Computed values

DFT-r2SCAN gives BiO6Ra2Tl (space group I4/m) an occupation n_6p per Bi atom of 1.2, an occupied Bi 6p band center relative to the valence band maximum of -3.64 eV, an occupation n_2p per O atom of 5.1 and an occupied O 2p band center relative to the valence band maximum of -1.40 eV.
DFT-r2SCAN predicts that GaIr2LaSi (space group I4mm) has an occupation n_4s per Ga atom of 1.1, a centroid of the occupied Ga 4s PDOS (EF = 0) of -7.18 eV, an occupation n_4p per Ga atom of 2.2, a centroid of the occupied Ga 4p PDOS (EF = 0) of -3.33 eV, an occupation n_3p per Si atom of 2.7 and a centroid of the occupied Si 3p PDOS (EF = 0) of -4.10 eV.
DFT-r2SCAN predicts that AlAsSeZn (space group R3m) has an occupation n_3d per Zn atom of 10, an occupied Zn 3d band center relative to the valence band maximum of -6.63 eV, an occupation n_3p per Al atom of 1.7, an occupation n_4s per As atom of 1.5, an occupied As 4s band center relative to the valence band maximum of -10.52 eV and an occupation n_4p per As atom of 4.1.
DFT-r2SCAN gives As3AuLa2Ni4 (space group P-4m2) an occupation n_5d per La atom of 2.3, a centroid of the occupied La 5d PDOS (EF = 0) of -2.96 eV, an occupation n_4f per La atom of 0.2, a centroid of the occupied La 4f PDOS (EF = 0) of -2.01 eV, an occupation n_3d per Ni atom of 8.9 and a centroid of the occupied Ni 3d PDOS (EF = 0) of -1.76 eV.
DFT-r2SCAN predicts that Nd3O7Sb (space group Cmcm) has an occupation n_2p per O atom of 4.9 and an occupied O 2p band center relative to the valence band maximum of -1.89 eV.
DFT-r2SCAN predicts that CrPtRh (space group I4mm) has an occupation n_3d per Cr atom of 4.9, a centroid of the occupied Cr 3d PDOS (EF = 0) of -2.19 eV, an occupation n_4d per Rh atom of 8.3, a centroid of the occupied Rh 4d PDOS (EF = 0) of -2.71 eV, an occupation n_5d per Pt atom of 8.9 and a centroid of the occupied Pt 5d PDOS (EF = 0) of -3.80 eV.
r²SCAN+rVV10 predicts that HIRa (space group P4/nmm) has an occupation n_1s per H atom of 1.7, an occupied H 1s band center relative to the valence band maximum of -0.93 eV, an occupation n_5p per I atom of 5.7 and an occupied I 5p band center relative to the valence band maximum of -1.89 eV.
DFT-r2SCAN gives η-CCo6W6 an occupation n_5d per W atom of 5.0, a centroid of the occupied W 5d PDOS (EF = 0) of -3.15 eV, an occupation n_3d per Co atom of 7.7, a centroid of the occupied Co 3d PDOS (EF = 0) of -2.85 eV, an occupation n_2p per C atom of 3.3 and a centroid of the occupied C 2p PDOS (EF = 0) of -5.54 eV.
r²SCAN+rVV10 predicts that C12H11N5O (space group P21) has an occupation n_2p per N atom of 3.5 and an occupied N 2p band center relative to the valence band maximum of -4.62 eV.
DFT-r2SCAN gives Al5Ni4Ta (space group P4/mmm) an occupation n_5d per Ta atom of 4.2, a centroid of the occupied Ta 5d PDOS (EF = 0) of -2.49 eV, an occupation n_3d per Ni atom of 9.0, a centroid of the occupied Ni 3d PDOS (EF = 0) of -2.42 eV, an occupation n_3p per Al atom of 2.4 and a centroid of the occupied Al 3p PDOS (EF = 0) of -4.44 eV.
DFT-r2SCAN gives HfSbTi (space group P4/nmm) an occupation n_5d per Hf atom of 3.3, a centroid of the occupied Hf 5d PDOS (EF = 0) of -2.41 eV, an occupation n_3d per Ti atom of 3.1, a centroid of the occupied Ti 3d PDOS (EF = 0) of -1.36 eV, an occupation n_5s per Sb atom of 1.4 and a centroid of the occupied Sb 5s PDOS (EF = 0) of -10.79 eV.
r²SCAN+rVV10 gives La4GeAsS2 (space group P2/m) an occupation n_5d per La atom of 2.0, an occupation n_4f per La atom of 0.2, a centroid of the occupied La 4f PDOS (EF = 0) of -2.11 eV, an occupation n_4s per Ge atom of 1.3, a centroid of the occupied Ge 4s PDOS (EF = 0) of -7.55 eV and an occupation n_4p per Ge atom of 3.0.
DFT-r2SCAN gives B2BiHO5 (space group P31) an occupation n_6s per Bi atom of 1.8, an occupied Bi 6s band center relative to the valence band maximum of -8.38 eV, an occupation n_6p per Bi atom of 1.3, an occupied Bi 6p band center relative to the valence band maximum of -3.93 eV, an occupation n_1s per H atom of 0.4 and an occupied H 1s band center relative to the valence band maximum of -6.75 eV.
r²SCAN+U gives CoAlOsO6 (space group P-31c) an occupation n_2p per O atom of 4.9 and a centroid of the occupied O 2p PDOS (EF = 0) of -4.14 eV.
DFT-r2SCAN predicts that Li3CaReN3 (space group R-3) has an occupation n_5d per Re atom of 5.0, an occupied Re 5d band center relative to the valence band maximum of -4.72 eV, an occupation n_2p per N atom of 4.5 and an occupied N 2p band center relative to the valence band maximum of -3.86 eV.
DFT-r2SCAN gives Cu2InS4Zn (space group I-42m) an occupation n_3d per Cu atom of 9.6, a centroid of the occupied Cu 3d PDOS (EF = 0) of -1.94 eV, an occupation n_3d per Zn atom of 10, a centroid of the occupied Zn 3d PDOS (EF = 0) of -6.78 eV, an occupation n_5s per In atom of 1.0 and a centroid of the occupied In 5s PDOS (EF = 0) of -6.95 eV.
r²SCAN+U gives Sr3LaCo2Ta2O12 (space group Pm) an occupation n_5d per Ta atom of 2.4, an occupied Ta 5d band center relative to the valence band maximum of -4.61 eV, an occupation n_2p per O atom of 5.1 and an occupied O 2p band center relative to the valence band maximum of -3.10 eV.
DFT-r2SCAN predicts that Zr4AlGeC2 (space group P-6m2) has an occupation n_4p per Ge atom of 2.8, a centroid of the occupied Ge 4p PDOS (EF = 0) of -2.65 eV, an occupation n_2p per C atom of 3.3 and a centroid of the occupied C 2p PDOS (EF = 0) of -3.22 eV.
DFT-r2SCAN gives AgCuRuF6 (space group P42nm) an occupation n_4d per Ag atom of 9.9, an occupied Ag 4d band center relative to the valence band maximum of -1.82 eV, an occupation n_3d per Cu atom of 9.5, an occupied Cu 3d band center relative to the valence band maximum of -1.33 eV, an occupation n_4d per Ru atom of 5.8 and an occupied Ru 4d band center relative to the valence band maximum of -3.45 eV.
r²SCAN+U gives BaF6SnV (space group P1) an occupation n_3d per V atom of 3.4, an occupied V 3d band center relative to the valence band maximum of -0.84 eV, an occupation n_2p per F atom of 5.7 and an occupied F 2p band center relative to the valence band maximum of -6.14 eV.
DFT-r2SCAN gives GeS (space group P212121) an occupation n_4s per Ge atom of 1.8, an occupied Ge 4s band center relative to the valence band maximum of -6.53 eV, an occupation n_4p per Ge atom of 1.9, an occupation n_3p per S atom of 4.5 and an occupied S 3p band center relative to the valence band maximum of -3.27 eV.
DFT-r2SCAN predicts that BiP14Zn (space group Pnma) has an occupation n_3p per P atom of 3.4 and a centroid of the occupied P 3p PDOS (EF = 0) of -5.37 eV.
r²SCAN+rVV10 gives C8H12N2NiO4S (space group Pmc21) an occupation n_2p per C atom of 2.9, an occupied C 2p band center relative to the valence band maximum of -4.67 eV, an occupation n_2p per O atom of 4.9, an occupied O 2p band center relative to the valence band maximum of -4.04 eV, an occupation n_3p per S atom of 1.2 and an occupied S 3p band center relative to the valence band maximum of -7.22 eV.
DFT-r2SCAN predicts that BaMg2Al2N4 (space group Cm) has an occupation n_5p per Ba atom of 5.9, an occupied Ba 5p band center relative to the valence band maximum of -11.79 eV, an occupation n_3p per Al atom of 1.0, an occupied Al 3p band center relative to the valence band maximum of -3.04 eV, an occupation n_2p per N atom of 4.8 and an occupied N 2p band center relative to the valence band maximum of -1.88 eV.
r²SCAN+rVV10 gives Tl4Br3F2 (space group C2/m) an occupation n_2p per F atom of 5.6 and a centroid of the occupied F 2p PDOS (EF = 0) of -3.41 eV.
r²SCAN+U predicts that CeCs2Fe2O6 (space group R-3m) has an occupation n_3d per Fe atom of 5.7, an occupied Fe 3d band center relative to the valence band maximum of -5.38 eV, an occupation n_2p per O atom of 5.0 and an occupied O 2p band center relative to the valence band maximum of -2.03 eV.
r²SCAN+U gives CrO5SiZn (space group P-1) an occupation n_3d per Zn atom of 9.9, an occupied Zn 3d band center relative to the valence band maximum of -4.63 eV, an occupation n_3d per Cr atom of 3.9, an occupied Cr 3d band center relative to the valence band maximum of -3.17 eV, an occupation n_3p per Si atom of 0.9 and an occupied Si 3p band center relative to the valence band maximum of -4.75 eV.
DFT-r2SCAN gives C3Ga3Mo4Sc2 (space group C2/c) an occupation n_3d per Sc atom of 1.8, a centroid of the occupied Sc 3d PDOS (EF = 0) of -2.54 eV, an occupation n_4d per Mo atom of 5.1, a centroid of the occupied Mo 4d PDOS (EF = 0) of -3.39 eV, an occupation n_4s per Ga atom of 1.0 and a centroid of the occupied Ga 4s PDOS (EF = 0) of -7.02 eV.
DFT-r2SCAN gives CsCdScF6 (space group Imma) an occupation n_5p per Cs atom of 6.0, an occupied Cs 5p band center relative to the valence band maximum of -5.50 eV, an occupation n_4d per Cd atom of 9.9, an occupied Cd 4d band center relative to the valence band maximum of -4.79 eV, an occupation n_3d per Sc atom of 1.0 and an occupied Sc 3d band center relative to the valence band maximum of -3.02 eV.
r²SCAN+U predicts that F7V2 (space group P21) has an occupation n_3d per V atom of 2.8, an occupied V 3d band center relative to the valence band maximum of -4.12 eV, an occupation n_2p per F atom of 5.5 and an occupied F 2p band center relative to the valence band maximum of -5.46 eV.
DFT-r2SCAN gives GaGeScZn (space group Pmmm) an occupation n_3d per Sc atom of 2.2, a centroid of the occupied Sc 3d PDOS (EF = 0) of -2.39 eV, an occupation n_3d per Zn atom of 9.9, a centroid of the occupied Zn 3d PDOS (EF = 0) of -7.76 eV, an occupation n_4s per Ga atom of 1.3 and a centroid of the occupied Ga 4s PDOS (EF = 0) of -6.50 eV.
DFT-r2SCAN predicts that As3Ba2Mo3 (space group P-6m2) has an occupation n_5p per Ba atom of 6.0, a centroid of the occupied Ba 5p PDOS (EF = 0) of -14.30 eV, an occupation n_4d per Mo atom of 5.2, a centroid of the occupied Mo 4d PDOS (EF = 0) of -2.70 eV, an occupation n_4s per As atom of 1.7 and a centroid of the occupied As 4s PDOS (EF = 0) of -11.01 eV.